DFT results

Crystal; Symmetry; System; Theory; Remark; V_rel (q = +1, EF = VBM) [Å3]; Trace of the relaxation volume tensor for q = +1, EF at the CBM [Å3]; Slope of defect formation energy vs. (001) biaxial tensile strain, charge state +1, Fermi level at VBM [meV/%]; First derivative of the defect formation energy with respect to tensile strain, [100] uniaxial stress, q = +1, Fermi level pinned at the top of the valence band [meV/%]
IGZO; P2/m; N_O–V_O center, with its cations ordered, in its lowest form at each charge; DD-r2SCAN; not checked against measurements; 3.0; 6.6; -86; -69